Calculated properties

Within LDA, the (110) surface of Co2PdNi2 (I4mm) (5.3 Å film) is found to have a mean nearest-neighbor separation of 2.389 Å, a separation of the film's two opposite outermost atomic planes of 3.878 Å and a smallest interatomic separation of 2.329 Å. a (010)-oriented monoclinic Cu<sub>2</sub>GeS<sub>3</sub> surface (No. 9) (11.1 Å film) was studied in PBEsol, where its mean nearest-neighbor separation equals 2.236 Å, its separation of the film's two opposite outermost atomic planes equals 9.792 Å and its smallest interatomic separation equals 2.196 Å. A sheet of 2H-WTe2 (P63/mmc) (2 layers) was studied in rev-vdW-DF2, where its mean nearest-neighbor separation equals 2.735 Å, its z<sub>max</sub> − z<sub>min</sub> of the atomic positions equals 10.69 Å and its mean interlayer spacing ⟨d⟩ equals 7.050 Å. Within PBEsol, a (101)-oriented tetragonal CoNiSi<sub>4</sub> surface (No. 123) (6.2 Å film) is found to have a mean nearest-neighbor separation of 2.274 Å, a separation of the film's two opposite outermost atomic planes of 4.448 Å and a smallest interatomic separation of 2.252 Å. Within PBEsol, the (001) surface of HfTiO4 (P21) (10.2 Å film) is found to have a mean nearest-neighbor separation of 1.926 Å, a separation of the film's two opposite outermost atomic planes of 9.803 Å and a smallest interatomic separation of 1.814 Å. a (10-10)-oriented trigonal Cd<sub>3</sub>MgZn<sub>2</sub>O<sub>6</sub> surface (No. 157) (5.1 Å film) was studied in r²SCAN, where its mean nearest-neighbor separation equals 1.953 Å, its separation of the film's two opposite outermost atomic planes equals 3.587 Å and its smallest interatomic separation equals 1.858 Å. a (001)-oriented monoclinic CoPdGe<sub>2</sub> surface (No. 4) (9.7 Å film) was studied in PBEsol, where its mean nearest-neighbor separation equals 2.408 Å, its separation of the film's two opposite outermost atomic planes equals 7.897 Å and its smallest interatomic separation equals 2.333 Å. Within PBEsol, a (010)-oriented orthorhombic ordered Hf<sub>0.5</sub>Ti<sub>0.5</sub>Si<sub>2</sub> surface (No. 38) (3.6 Å film) is found to have a mean nearest-neighbor separation of 2.448 Å, a separation of the film's two opposite outermost atomic planes of 2.818 Å and a smallest interatomic separation of 2.365 Å. Within PBEsol, a (001) thin film of PbSe (about 9 Å thick, with Sr for the outermost Pb) is found to have a mean nearest-neighbor separation of 3.041 Å, a z<sub>max</sub> − z<sub>min</sub> of the atomic positions of 6.237 Å and a nearest-neighbour distance from a substitution site to the rest of the slab of 2.995 Å. Within rev-vdW-DF2, a nanosheet of rhombohedral NiSb<sub>2</sub>Te<sub>4</sub> (No. 166) (1 layer) is found to have a mean nearest-neighbor separation of 2.854 Å, a z<sub>max</sub> − z<sub>min</sub> of the atomic positions of 10.58 Å and a cell parameter a of 4.079 Å. Within PBE, a (10-10)-oriented hexagonal Hf<sub>2</sub>S surface (No. 194) (8.8 Å film) is found to have a mean nearest-neighbor separation of 2.579 Å, a separation of the film's two opposite outermost atomic planes of 7.582 Å and a smallest interatomic separation of 2.530 Å. a (100)-oriented tetragonal Hf<sub>3</sub>Si<sub>2</sub> surface (No. 127) (3.5 Å film) was studied in r²SCAN, where its mean nearest-neighbor separation equals 2.622 Å, its separation of the film's two opposite outermost atomic planes equals 2.096 Å and its smallest interatomic separation equals 2.419 Å.